DFT results

| Formula | Symmetry | Theory | Formation energy per atom [eV/atom] |
|---|---|---|---|
| ZnB2N2 | P-3m1 | DFT (PBEsol) | -1.0 |
| monoclinic CrScS3 | #5 | r2SCAN meta-GGA | -1.5 |
| LiW3O9 | P-3m1 | r2SCAN meta-GGA | -2.3 |
| hexagonal HgKAs | #194 | r2SCAN meta-GGA | -0.5 |